At the r2SCAN level, the (0001) surface plane of PbAl3CdAs5 (R3m) shows a surface energy σ of 0.07 J/m2. According to r2SCAN, the (100) surface plane of AuCa4Sb2 (I-42d) has a surface energy σ of 0.58 J/m2. According to r2SCAN+U+rVV10, the (130) surface of TiO(NO3)2 (C2/c) has a surface energy σ of 0.15 J/m2. At the r2SCAN level, the (11-20) surface plane of MgBa3Si2O8 (P-3m1) shows a surface energy σ of 0.89 J/m2.